Calculated properties

the reaction SiH2Cl2* → SiHCl2* + H* on Si-terminated CoSi2(111) precovered with 16.1 Si per nm², 1.12 nm² cell by harmonic transition-state theory on r²SCAN+rVV10//rev-vdW-DF2 (remark: the same calculation in rev-vdW-DF2 missed its lab check on clean surfaces' barriers) → lg(k_fwd/s⁻¹) at 200 °C 7.1, lg(k_fwd/s⁻¹) at 300 °C 8.0, lg(k_fwd/s⁻¹) at 400 °C 8.6, log10 of the reverse rate constant in s⁻¹ at 300 °C, per site at unit coverages -0.3, log10 of the reactive uptake coefficient per gas-surface collision at T = 300 °C -5.0
reaction Ir(C2H4)(Cp)* → Ir(Cp)* + C2H4* on Ir(111) by harmonic transition-state theory on RPBE//rev-vdW-DF2 (remark: the barrier may be far too high, as the path may not begin at the reactant's lowest pose) → lg(k_fwd/s⁻¹) at 200 °C 6.2, lg(k_fwd/s⁻¹) at 300 °C 7.6, lg(k_fwd/s⁻¹) at 400 °C 8.5, log10 of the reverse rate constant in s⁻¹ at 300 °C, per site at unit coverages -0.7
F_O in a-InGaZnO4, at an O site originally bonded to Zn at 1.92 Å, Zn at 1.95 Å, In at 2.09 Å, Zn at 2.22 Å, Fermi level at the conduction band minimum, against ½F2 and ½O2 by DFT (r2SCAN) (remark: a learned potential made the glass; not checked against measurements; one site in one model) → formation energy at charge +1 -1.30 eV
bare Cu(111), reaction [CH3O3S]* + HfCl4 → Cl* + [CH3O3S]HfCl3* at a full inhibitor layer of methanesulfonic acid (bound by MeSO3H → CH3SO3* + ½ H2; 5.4 per nm²), 1.48 nm² cell by optB88-vdW//r²SCAN+rVV10 (remark: not checked against measurements; the reference layer relaxed to a lower form) → E_TS − E(separated reactants) 0.21 eV, activation barrier from the adsorbed state 1.32 eV, reaction energy to the adsorbed products, relative to the separated reactants -1.57 eV